DFT results

* W(CH<sub>3</sub>)Br/W(110): optB88-vdW//rev-vdW-DF2 (remark: the same calculation in rev-vdW-DF2 missed its lab check) formation energy (against W(s), HBr(g), CH4(g) and H2(g)) -1.23 eV
* CNH<sub>2</sub>/Mo(110): r²SCAN+rVV10//rev-vdW-DF2 (remark: the same calculation in rev-vdW-DF2 missed its lab check) formation energy (against CH4(g), NH3(g) and H2(g)) 0.53 eV
* tmm adsorbed on Ru(0001) precovered with 9.8 O per nm², 1.02 nm² cell, tmm: trimethylenemethane: r²SCAN+rVV10//rev-vdW-DF2 (remark: the same calculation in rev-vdW-DF2 missed its lab check on clean surfaces) formation energy (against CH4(g) and H2(g)) 2.61 eV, change in adsorption energy from the clean surface (positive if weaker) 0.31 eV
* Cp adsorbed on Rh(111) precovered with 9.9 O per nm², surface cell area 1.01 nm²: r²SCAN+rVV10//rev-vdW-DF2 (remark: the same calculation in rev-vdW-DF2 missed its lab check on clean surfaces; the search may have missed a lower arrangement of the layer; the slab's lower magnetic state isn't used) formation energy (against CH4(g) and H2(g)) 5.23 eV, change in adsorption energy from the clean surface (positive if weaker) 1.21 eV
* CHCHCC(C)O/Ir(211): r²SCAN+rVV10//rev-vdW-DF2 (remark: the same calculation in rev-vdW-DF2 missed its lab check) formation energy (against CH4(g), H2O(g) and H2(g)) 6.00 eV
* single hydrogen atom at an oxygen vacancy site in a-InGaZnO<sub>4</sub>, mean over 7 sites with 1 In + 1 Ga + 1 Zn around the site, Fermi level at the conduction band minimum, against ½O2 and ½H2: hybrid DFT (HSE06) (remark: a learned potential made the glass; not checked against measurements; some of its traps are shallow in r2SCAN, and may ionise in a larger cell) formation energy (charge -1) 4.70 eV
* OH adsorbed on Si-terminated ZrSi2(021) (axes c < a < b): optB88-vdW//rev-vdW-DF2 (remark: the same calculation in rev-vdW-DF2 missed its lab check) formation energy (against H2O(g) and H2(g)) -1.50 eV
* Ti(CH3CH(CH2)O) adsorbed on Si/Ti-terminated C54-TiSi2(131) (axes a < b < c): RPBE//rev-vdW-DF2 (remark: the same calculation in rev-vdW-DF2 missed its lab check) formation energy (against Ti(s), CH4(g), H2O(g) and H2(g)) 1.55 eV
* CH<sub>2</sub>C(CH<sub>2</sub>)OH/Cu(111): optB88-vdW//rev-vdW-DF2 (remark: the same calculation in rev-vdW-DF2 missed its lab check) formation energy (against CH4(g), H2O(g) and H2(g)) 3.29 eV
* an O vacancy near the interface of amorphous HfO2 on monolayer WSe2, 4.2 Å into the amorphous HfO2 from interface 2, at a site bonded to 3 Hf, Fermi level at the VBM of monolayer WSe2, against O2 molecules: HISS (remark: one site in one model; not converged with the cell's size; not checked against measurements) formation energy (charge 0) 6.58 eV
* N_O defect in a-In-Ga-Zn-O with a cation ratio of In:Ga:Zn = 5:1:6, where the host O had bonds of 1.84 Å to Ga and 2.06 and 2.16 Å to In, Fermi level at the bottom of the conduction band, with respect to 1/2 N<sub>2</sub> and 1/2 O<sub>2</sub>: HSE06 (relaxed in HSE06) (remark: a learned potential made the glass; not checked against measurements, and a related check on crystals missed; one site in one model) formation energy (charge +1) 5.75 eV, formation energy (charge 0) 4.64 eV, formation energy (charge -1) 3.92 eV
* PF adsorbate on PtSi(011) with Si termination, indexed with axes b < a < c: rev-vdW-DF2 (remark: this method missed its lab check) formation energy (against HF(g), PH3(g) and H2(g)) -0.72 eV
* SiBr<sub>3</sub> adspecies on the Si termination of NbSi<sub>2</sub>(10-12): optB88-vdW//rev-vdW-DF2 (remark: the same calculation in rev-vdW-DF2 missed its lab check; some starts fell apart, so it may be short-lived) formation energy (against HBr(g), SiH4(g) and H2(g)) -3.53 eV
* Co(CH3CH(CH3)NC(CH2)NCH(CH3)CH3)(iPr-amd) adsorbed on Si-terminated CoSi2(111), iPr-amd: N,N'-diisopropylacetamidinate: r²SCAN+rVV10//rev-vdW-DF2 (remark: the same calculation in rev-vdW-DF2 missed its lab check) formation energy (against Co(s), CH4(g), NH3(g) and H2(g)) 13.37 eV
* single O<sub>2</sub> molecule in an interstitial position in amorphous 1:2 In-Ga oxide, site next to a void, relaxing at q = 0 to triplet O<sub>2</sub> with no O–metal bonds, Fermi level at the CBM, referenced to gas-phase O<sub>2</sub>: hybrid DFT (HSE06) (remark: a learned potential made the glass; not checked against measurements, and a related check on crystals missed; without dispersion; one site in one model; includes a lasting rearrangement of the glass) formation energy (charge -2) -0.58 eV
* one absorbed water molecule (undissociated or split into a hydroxyl pair) in an amorphous oxide with cation ratio In:Ga:Zn = 1:2:1, at a site beside a void where it rests at charge 0 as two hydroxyls, with O bonded to Ga at 2.06 Å, In at 2.19 Å, In at 2.39 Å, and O bonded to Ga at 1.90 Å, Zn at 2.20 Å, Zn at 2.32 Å, Fermi level at the conduction band minimum, against water vapour: HSE06 (relaxed in HSE06) (remark: a learned potential made the glass; not checked against measurements, and a related check on crystals missed; without dispersion; one site in one model; includes a lasting rearrangement of the glass) formation energy (charge 0) -0.93 eV
* CH<sub>3</sub>CH<sub>2</sub>CH on Ni-terminated δ-Ni<sub>2</sub>Si(100), indexed with b < a < c: optB88-vdW//rev-vdW-DF2 (remark: the same calculation in rev-vdW-DF2 missed its lab check) formation energy (against CH4(g) and H2(g)) 1.99 eV
* F on O's site in amorphous In-Ga-Zn oxide (In:Ga:Zn = 4:1:1), at an O site originally bonded to In at 2.08 Å, In at 2.12 Å, In at 2.13 Å, Fermi level at the conduction band minimum, against ½F2 and ½O2: DFT (r2SCAN) (remark: a learned potential made the glass; not checked against measurements; one site in one model) formation energy (charge +1) -1.75 eV
* BCl<sub>2</sub>/Ni(111): optB88-vdW//rev-vdW-DF2 (remark: the same calculation in rev-vdW-DF2 missed its lab check) formation energy (against HCl(g), BH3(g) and H2(g)) -2.85 eV
* N_O in a-Ga<sub>2</sub>O<sub>3</sub>, O site, d(Ga–O) = 1.82, 1.84, 1.89 Å in the defect-free cell, E<sub>F</sub> = E<sub>CBM</sub>, chemical potentials from ½N<sub>2</sub> and ½O<sub>2</sub>: hybrid DFT (HSE06) (remark: a learned potential made the glass; not checked against measurements, and a related check on crystals missed; a single hole may be bound too weakly; one site in one model) formation energy (charge 0) 4.71 eV
* interstitial C near the interface of SiO<sub>2</sub> on the polar faces of 4H-SiC, 6.1 Å into the 4H-SiC from interface 2, the C face, (000-1), of 4H-SiC against SiO2, bonded to 1 C + 2 Si at charge +2, bonded to 4 Si at charge -2, Fermi level at the VBM of 4H-SiC, against graphite: HISS (remark: one site in one model; the defect moves or rebonds away from this site; not checked against measurements) formation energy (charge -2) 12.62 eV
* F_i defect in amorphous In-Ga-Zn oxide, cation ratio In:Ga:Zn = 2:1:3, at a site where it rests at charge -1 as a fluoride ion, with F bonded to Zn at 2.06 Å, In at 2.19 Å, Zn at 2.44 Å, In at 2.54 Å, Fermi level at the conduction band minimum, against ½F2: HISS (remark: a learned potential made the glass; not checked against measurements; one site in one model) formation energy (charge -1) -3.60 eV
* N_O defect in a-In-Ga-Zn-O with a cation ratio of In:Ga:Zn = 3:1:1, on a threefold O site with Ga (1.85, 1.95 Å) and In (2.16 Å) neighbors in the defect-free host, Fermi energy at the conduction band edge, with respect to ½N<sub>2</sub> and ½O<sub>2</sub>: DFT (r2SCAN) (remark: a learned potential made the glass; not checked against measurements, and a related check on crystals missed; one site in one model; in a larger cell the conduction band may take its electrons) formation energy (charge -1) 4.67 eV
* CHCHNH adspecies on the Si termination of NiSi<sub>2</sub>(111): r²SCAN+rVV10//rev-vdW-DF2 (remark: the same calculation in rev-vdW-DF2 missed its lab check) formation energy (against CH4(g), NH3(g) and H2(g)) 2.19 eV
* Cl on O's site in amorphous In-Ga-Zn oxide (In:Ga:Zn = 3:2:1), at an O site originally bonded to Ga at 1.88 Å, Zn at 1.98 Å, In at 2.36 Å, In at 2.58 Å, Fermi level at the conduction band minimum, against ½Cl2 and ½O2: DD-PBE0 (remark: a learned potential made the glass; not checked against measurements; one site in one model) formation energy (charge +1) 1.57 eV
* one absorbed water molecule (undissociated or split into a hydroxyl pair) in an amorphous oxide with cation ratio In:Ga:Zn = 5:1:3, mean over sites beside voids, Fermi level at the conduction band minimum, against water vapour: DFT (r2SCAN) (remark: a learned potential made the glass; not checked against measurements, and a related check on crystals missed; without dispersion) formation energy (charge 0, as two hydroxyls) -1.30 eV, formation energy (charge 0, as a whole molecule) -0.44 eV
* F on O's site in amorphous In-Zn oxide (In:Zn = 1:1), at an O site originally bonded to Zn at 1.95 Å, In at 2.05 Å, In at 2.11 Å, Fermi level at the conduction band minimum, against ½F2 and ½O2: HISS (remark: a learned potential made the glass; not checked against measurements; one site in one model; the ion has left its site, so it's more like an interstitial near a neutral vacancy) formation energy (charge -1) 0.20 eV
* F_i defect in amorphous In-Ga-Zn oxide, cation ratio In:Ga:Zn = 1:4:1, site of a twofold-coordinated fluoride anion at charge -1, F–Ga and F–Zn distances of 1.84 and 2.44 Å respectively, Fermi energy at the conduction band edge, with respect to ½F<sub>2</sub>: HISS (remark: a learned potential made the glass; not checked against measurements; one site in one model) formation energy (charge -1) -4.65 eV
* Cl_O defect in a-In-Ga-Zn-O with a cation ratio of In:Ga:Zn = 2:1:1, O site originally coordinated by two Zn (1.99, 2.02 Å) and two In (2.15, 2.17 Å), Fermi level at the CBM, relative to ½Cl<sub>2</sub> and ½O<sub>2</sub>: DFT (r2SCAN) (remark: a learned potential made the glass; not checked against measurements; one site in one model; in a larger cell the conduction band may take its electrons; includes a lasting rearrangement of the glass) formation energy (charge -1) 2.75 eV
* F_i in a-In-Ga-O (In:Ga = 2:1), site-averaged, Fermi level at the conduction band minimum (n-type limit), ½F<sub>2</sub> reference: DD-PBE0 (remark: a learned potential made the glass; not checked against measurements) formation energy (charge -1) -3.13 eV
* N_O defect in a-In-Ga-Zn-O with a cation ratio of In:Ga:Zn = 2:2:1, at an O site originally bonded to In at 2.12 Å, Zn at 2.13 Å, In at 2.19 Å, In at 2.25 Å, Fermi level at the conduction band minimum, against ½N2 and ½O2: DFT (r2SCAN) (remark: a learned potential made the glass; not checked against measurements, and a related check on crystals missed; one site in one model) formation energy (charge +1) 5.08 eV, formation energy (charge -1) 3.76 eV
* SiH2Cl adsorbed on Si-terminated tetragonal MoSi2(112) precovered with 16.9 Si per nm², 1.24 nm² cell: RPBE//rev-vdW-DF2 (remark: the same calculation in rev-vdW-DF2 missed its lab check on clean surfaces; the surface itself rearranges; the layer rearranges into a lower form than its reference; the layer has a lower arrangement that the search missed) formation energy (against SiH4(g), HCl(g) and H2(g)) -1.24 eV